Within B3LYP-D4/C-PCM with 12 explicit outer waters, [Hf(OH)4(H2O)2]⁰(aq) (singlet octahedral complex) is found to have a mean Hf–OH bond distance of 2.052 angstrom, an average Hf–Ow bond distance of 2.314 angstrom, an average number of hydrogen bonds donated to outer-sphere water molecules of 7 and an average number of hydrogen bonds accepted from outer-sphere water molecules of 4.7.